Boltzmann equation in r²SCAN+rVV10, with Se's mass set to 32.1 run on magnesium mercury selenide MgHg2Se3 [#44], temperature: 300, mass of: Se, mass: 32.1 finished: mean lattice thermal conductivity at 300 K by the Boltzmann equation in r2SCAN, with one element's mass changed = 0.73 W/(m K), lattice thermal conductivity in its best direction at 300 K by the Boltzmann equation in r2SCAN, with one element's mass changed = 1.32 W/(m K), lattice thermal conductivity in its worst direction at 300 K by the Boltzmann equation in r2SCAN, with one element's mass changed = 0.37 W/(m K), ratio of the best direction's lattice thermal conductivity to the worst's at 300 K by the Boltzmann equation in r2SCAN, with one element's mass changed = 3.53, mean lattice thermal conductivity with one isotope of each element at 300 K by the Boltzmann equation in r2SCAN, with one element's mass changed = 0.74 W/(m K), mean width of the phonons, as a share of their frequency, at 300 K by the Boltzmann equation in r2SCAN, with one element's mass changed = 7.94 %
Boltzmann equation in r²SCAN, with Zn's mass set to 9 run on Zn2Sn2AsP3 [#5], temperature: 300, mass of: Zn, mass: 9.0 finished: mean lattice thermal conductivity at 300 K by the Boltzmann equation in r2SCAN, with one element's mass changed = 22.40 W/(m K), lattice thermal conductivity in its best direction at 300 K by the Boltzmann equation in r2SCAN, with one element's mass changed = 23.65 W/(m K), lattice thermal conductivity in its worst direction at 300 K by the Boltzmann equation in r2SCAN, with one element's mass changed = 20.96 W/(m K), ratio of the best direction's lattice thermal conductivity to the worst's at 300 K by the Boltzmann equation in r2SCAN, with one element's mass changed = 1.13, mean lattice thermal conductivity with one isotope of each element at 300 K by the Boltzmann equation in r2SCAN, with one element's mass changed = 24.36 W/(m K), mean width of the phonons, as a share of their frequency, at 300 K by the Boltzmann equation in r2SCAN, with one element's mass changed = 0.48 %
Boltzmann equation in r²SCAN+rVV10, with Ag's mass set to 63.5 run on AgAlSiSe4 [#82], temperature: 300, mass of: Ag, mass: 63.5 finished: mean lattice thermal conductivity at 300 K by the Boltzmann equation in r2SCAN, with one element's mass changed = 2.25 W/(m K), lattice thermal conductivity in its best direction at 300 K by the Boltzmann equation in r2SCAN, with one element's mass changed = 2.34 W/(m K), lattice thermal conductivity in its worst direction at 300 K by the Boltzmann equation in r2SCAN, with one element's mass changed = 2.20 W/(m K), ratio of the best direction's lattice thermal conductivity to the worst's at 300 K by the Boltzmann equation in r2SCAN, with one element's mass changed = 1.07, mean lattice thermal conductivity with one isotope of each element at 300 K by the Boltzmann equation in r2SCAN, with one element's mass changed = 2.27 W/(m K), mean width of the phonons, as a share of their frequency, at 300 K by the Boltzmann equation in r2SCAN, with one element's mass changed = 2.18 %
Boltzmann equation in r²SCAN+D4, with Zr's mass set to 183.8 run on 1T-zirconium diselenide, temperature: 300, mass of: Zr, mass: 183.8 finished: mean lattice thermal conductivity at 300 K by the Boltzmann equation in r2SCAN, with one element's mass changed = 6.21 W/(m K), lattice thermal conductivity in its best direction at 300 K by the Boltzmann equation in r2SCAN, with one element's mass changed = 8.54 W/(m K), lattice thermal conductivity in its worst direction at 300 K by the Boltzmann equation in r2SCAN, with one element's mass changed = 1.56 W/(m K), ratio of the best direction's lattice thermal conductivity to the worst's at 300 K by the Boltzmann equation in r2SCAN, with one element's mass changed = 5.49, mean lattice thermal conductivity with one isotope of each element at 300 K by the Boltzmann equation in r2SCAN, with one element's mass changed = 6.31 W/(m K), mean width of the phonons, as a share of their frequency, at 300 K by the Boltzmann equation in r2SCAN, with one element's mass changed = 3.37 %
Boltzmann equation in r²SCAN+rVV10, with Cd's mass set to 24.3 run on chalcopyrite CdSnP2 [I-42d], temperature: 300, mass of: Cd, mass: 24.3 finished: mean lattice thermal conductivity at 300 K by the Boltzmann equation in r2SCAN, with one element's mass changed = 19.12 W/(m K), lattice thermal conductivity in its best direction at 300 K by the Boltzmann equation in r2SCAN, with one element's mass changed = 19.82 W/(m K), lattice thermal conductivity in its worst direction at 300 K by the Boltzmann equation in r2SCAN, with one element's mass changed = 18.77 W/(m K), ratio of the best direction's lattice thermal conductivity to the worst's at 300 K by the Boltzmann equation in r2SCAN, with one element's mass changed = 1.06, mean lattice thermal conductivity with one isotope of each element at 300 K by the Boltzmann equation in r2SCAN, with one element's mass changed = 20.33 W/(m K), mean width of the phonons, as a share of their frequency, at 300 K by the Boltzmann equation in r2SCAN, with one element's mass changed = 0.97 %
Boltzmann equation in r²SCAN, with Cd's mass set to 65.4 run on copper cadmium gallium selenide CuCd2GaSe4 [#121], temperature: 300, grain: 20, mass of: Cd, mass: 65.4 finished: mean lattice thermal conductivity at 300 K by the Boltzmann equation in r2SCAN, with one element's mass changed = 3.92 W/(m K), lattice thermal conductivity in its best direction at 300 K by the Boltzmann equation in r2SCAN, with one element's mass changed = 3.97 W/(m K), lattice thermal conductivity in its worst direction at 300 K by the Boltzmann equation in r2SCAN, with one element's mass changed = 3.82 W/(m K), ratio of the best direction's lattice thermal conductivity to the worst's at 300 K by the Boltzmann equation in r2SCAN, with one element's mass changed = 1.04, mean lattice thermal conductivity with one isotope of each element at 300 K by the Boltzmann equation in r2SCAN, with one element's mass changed = 3.96 W/(m K), mean width of the phonons, as a share of their frequency, at 300 K by the Boltzmann equation in r2SCAN, with one element's mass changed = 2.24 %
Boltzmann equation in r²SCAN, with Ge's mass set to 118.7 run on germanium disulfide (GeS2) [#227], temperature: 300, mass of: Ge, mass: 118.7 finished: mean lattice thermal conductivity at 300 K by the Boltzmann equation in r2SCAN, with one element's mass changed = 4.75 W/(m K), lattice thermal conductivity in its best direction at 300 K by the Boltzmann equation in r2SCAN, with one element's mass changed = 4.75 W/(m K), lattice thermal conductivity in its worst direction at 300 K by the Boltzmann equation in r2SCAN, with one element's mass changed = 4.75 W/(m K), ratio of the best direction's lattice thermal conductivity to the worst's at 300 K by the Boltzmann equation in r2SCAN, with one element's mass changed = 1.00, mean lattice thermal conductivity with one isotope of each element at 300 K by the Boltzmann equation in r2SCAN, with one element's mass changed = 4.82 W/(m K), mean width of the phonons, as a share of their frequency, at 300 K by the Boltzmann equation in r2SCAN, with one element's mass changed = 3.50 %
Boltzmann equation in r²SCAN, with S's mass set to 121.8 run on CdGaSbS [#160], temperature: 300, mass of: S, mass: 121.8 finished: mean lattice thermal conductivity at 300 K by the Boltzmann equation in r2SCAN, with one element's mass changed = 7.97 W/(m K), lattice thermal conductivity in its best direction at 300 K by the Boltzmann equation in r2SCAN, with one element's mass changed = 8.36 W/(m K), lattice thermal conductivity in its worst direction at 300 K by the Boltzmann equation in r2SCAN, with one element's mass changed = 7.17 W/(m K), ratio of the best direction's lattice thermal conductivity to the worst's at 300 K by the Boltzmann equation in r2SCAN, with one element's mass changed = 1.17, mean lattice thermal conductivity with one isotope of each element at 300 K by the Boltzmann equation in r2SCAN, with one element's mass changed = 8.10 W/(m K), mean width of the phonons, as a share of their frequency, at 300 K by the Boltzmann equation in r2SCAN, with one element's mass changed = 1.02 %
Boltzmann equation in r²SCAN, with Cr's mass set to 69.7 run on spinel cobalt chromite [#227], temperature: 300, mass of: Cr, mass: 69.7 (remark: without scattering by spins) finished: mean lattice thermal conductivity at 300 K by the Boltzmann equation in r2SCAN, with one element's mass changed = 50.21 W/(m K), lattice thermal conductivity in its best direction at 300 K by the Boltzmann equation in r2SCAN, with one element's mass changed = 50.21 W/(m K), lattice thermal conductivity in its worst direction at 300 K by the Boltzmann equation in r2SCAN, with one element's mass changed = 50.21 W/(m K), ratio of the best direction's lattice thermal conductivity to the worst's at 300 K by the Boltzmann equation in r2SCAN, with one element's mass changed = 1.00, mean lattice thermal conductivity with one isotope of each element at 300 K by the Boltzmann equation in r2SCAN, with one element's mass changed = 50.68 W/(m K), lattice thermal conductivity along a at 300 K by the Boltzmann equation in r2SCAN, with one element's mass changed = 50.21 W/(m K)
Boltzmann equation in r²SCAN, with Ca's mass set to 24.3 run on Ca2OS [#59], temperature: 300, mass of: Ca, mass: 24.3 finished: mean lattice thermal conductivity at 300 K by the Boltzmann equation in r2SCAN, with one element's mass changed = 8.89 W/(m K), lattice thermal conductivity in its best direction at 300 K by the Boltzmann equation in r2SCAN, with one element's mass changed = 11.72 W/(m K), lattice thermal conductivity in its worst direction at 300 K by the Boltzmann equation in r2SCAN, with one element's mass changed = 5.99 W/(m K), ratio of the best direction's lattice thermal conductivity to the worst's at 300 K by the Boltzmann equation in r2SCAN, with one element's mass changed = 1.96, mean lattice thermal conductivity with one isotope of each element at 300 K by the Boltzmann equation in r2SCAN, with one element's mass changed = 9.04 W/(m K), mean width of the phonons, as a share of their frequency, at 300 K by the Boltzmann equation in r2SCAN, with one element's mass changed = 1.36 %
Boltzmann equation in r²SCAN, with Co's mass set to 102.9 run on CaCo2O4 [Pnma], temperature: 300, mass of: Co, mass: 102.9 finished: mean lattice thermal conductivity at 300 K by the Boltzmann equation in r2SCAN, with one element's mass changed = 30.07 W/(m K), lattice thermal conductivity in its best direction at 300 K by the Boltzmann equation in r2SCAN, with one element's mass changed = 54.27 W/(m K), lattice thermal conductivity in its worst direction at 300 K by the Boltzmann equation in r2SCAN, with one element's mass changed = 17.45 W/(m K), ratio of the best direction's lattice thermal conductivity to the worst's at 300 K by the Boltzmann equation in r2SCAN, with one element's mass changed = 3.11, mean lattice thermal conductivity with one isotope of each element at 300 K by the Boltzmann equation in r2SCAN, with one element's mass changed = 30.43 W/(m K), mean width of the phonons, as a share of their frequency, at 300 K by the Boltzmann equation in r2SCAN, with one element's mass changed = 0.64 %
Boltzmann equation in r²SCAN+rVV10, with Hg's mass set to 63.5 run on magnesium mercury cadmium selenide Mg2HgCdSe4 [#121], temperature: 300, mass of: Hg, mass: 63.5 finished: mean lattice thermal conductivity at 300 K by the Boltzmann equation in r2SCAN, with one element's mass changed = 3.18 W/(m K), lattice thermal conductivity in its best direction at 300 K by the Boltzmann equation in r2SCAN, with one element's mass changed = 3.51 W/(m K), lattice thermal conductivity in its worst direction at 300 K by the Boltzmann equation in r2SCAN, with one element's mass changed = 2.53 W/(m K), ratio of the best direction's lattice thermal conductivity to the worst's at 300 K by the Boltzmann equation in r2SCAN, with one element's mass changed = 1.39, mean lattice thermal conductivity with one isotope of each element at 300 K by the Boltzmann equation in r2SCAN, with one element's mass changed = 3.24 W/(m K), mean width of the phonons, as a share of their frequency, at 300 K by the Boltzmann equation in r2SCAN, with one element's mass changed = 2.10 %
Boltzmann equation in r²SCAN, with Ga's mass set to 27 run on ordered Ga0.2Al0.8Sb [#44], temperature: 300, mass of: Ga, mass: 27.0 finished: mean lattice thermal conductivity at 300 K by the Boltzmann equation in r2SCAN, with one element's mass changed = 48.49 W/(m K), lattice thermal conductivity in its best direction at 300 K by the Boltzmann equation in r2SCAN, with one element's mass changed = 53.65 W/(m K), lattice thermal conductivity in its worst direction at 300 K by the Boltzmann equation in r2SCAN, with one element's mass changed = 41.58 W/(m K), ratio of the best direction's lattice thermal conductivity to the worst's at 300 K by the Boltzmann equation in r2SCAN, with one element's mass changed = 1.29, mean lattice thermal conductivity with one isotope of each element at 300 K by the Boltzmann equation in r2SCAN, with one element's mass changed = 50.55 W/(m K), mean width of the phonons, as a share of their frequency, at 300 K by the Boltzmann equation in r2SCAN, with one element's mass changed = 0.19 %
Boltzmann equation in r²SCAN, with Sn's mass set to 28.1 run on Be2SnSiP4 [#82], temperature: 300, mass of: Sn, mass: 28.1 finished: mean lattice thermal conductivity at 300 K by the Boltzmann equation in r2SCAN, with one element's mass changed = 72.75 W/(m K), lattice thermal conductivity in its best direction at 300 K by the Boltzmann equation in r2SCAN, with one element's mass changed = 75.73 W/(m K), lattice thermal conductivity in its worst direction at 300 K by the Boltzmann equation in r2SCAN, with one element's mass changed = 66.81 W/(m K), ratio of the best direction's lattice thermal conductivity to the worst's at 300 K by the Boltzmann equation in r2SCAN, with one element's mass changed = 1.13, mean lattice thermal conductivity with one isotope of each element at 300 K by the Boltzmann equation in r2SCAN, with one element's mass changed = 74.33 W/(m K), mean width of the phonons, as a share of their frequency, at 300 K by the Boltzmann equation in r2SCAN, with one element's mass changed = 0.30 %
Boltzmann equation in r²SCAN+rVV10, with Te's mass set to 32.1 run on ordered CuTe0.5S0.5 [#115], temperature: 300, mass of: Te, mass: 32.1 (remark: without scattering by electrons; metallic, and in good metals electrons carry most of the heat; the lattice part leaves out scattering by electrons, so may be too high) finished: mean lattice thermal conductivity at 300 K by the Boltzmann equation in r2SCAN, with one element's mass changed = 6.83 W/(m K), lattice thermal conductivity in its best direction at 300 K by the Boltzmann equation in r2SCAN, with one element's mass changed = 7.91 W/(m K), lattice thermal conductivity in its worst direction at 300 K by the Boltzmann equation in r2SCAN, with one element's mass changed = 6.29 W/(m K), ratio of the best direction's lattice thermal conductivity to the worst's at 300 K by the Boltzmann equation in r2SCAN, with one element's mass changed = 1.26, mean lattice thermal conductivity with one isotope of each element at 300 K by the Boltzmann equation in r2SCAN, with one element's mass changed = 6.91 W/(m K), lattice thermal conductivity along a at 300 K by the Boltzmann equation in r2SCAN, with one element's mass changed = 6.29 W/(m K)
Boltzmann equation in r²SCAN+rVV10, with Mg's mass set to 112.4 run on MgBeTe2 [I-42d], temperature: 300, mass of: Mg, mass: 112.4 finished: mean lattice thermal conductivity at 300 K by the Boltzmann equation in r2SCAN, with one element's mass changed = 7.34 W/(m K), lattice thermal conductivity in its best direction at 300 K by the Boltzmann equation in r2SCAN, with one element's mass changed = 7.76 W/(m K), lattice thermal conductivity in its worst direction at 300 K by the Boltzmann equation in r2SCAN, with one element's mass changed = 6.49 W/(m K), ratio of the best direction's lattice thermal conductivity to the worst's at 300 K by the Boltzmann equation in r2SCAN, with one element's mass changed = 1.19, mean lattice thermal conductivity with one isotope of each element at 300 K by the Boltzmann equation in r2SCAN, with one element's mass changed = 7.70 W/(m K), mean width of the phonons, as a share of their frequency, at 300 K by the Boltzmann equation in r2SCAN, with one element's mass changed = 0.70 %